First-principles data

ScAu [Pm-3m], (221) surface | r2SCAN | E_surf: 1.33 J/m²
AgCdInS3 (001) [Cm, monoclinic] | r2SCAN+rVV10 | E_surf: 0.58 J/m²
TlAsO4 [I41/a, tetragonal] | r2SCAN+rVV10 | G-modulus: 43 GPa | Young's modulus: 116 GPa
Li3MoO4 [P-1, triclinic] | r2SCAN | G-modulus: 63 GPa | Young's modulus: 155 GPa